With r2SCAN, we obtain for Ba3B2Ti3O12 (space group P-62m) a lowest optical phonon at the zone centre (negative if imaginary) of -154.9 cm⁻¹, a mean electronic relative permittivity of 4.589, a long-wavelength refractive index (mean over directions) of 2.142 and a birefringence (extraordinary less ordinary index) of 0.177.
With SOGGA, we obtain for cubic CoPt7 (space group #225) (remark: doubtful) a density of states within about 0.2 eV of the Fermi level of 1.424 states/eV per atom and a spin polarisation near the Fermi level of -33.16 %.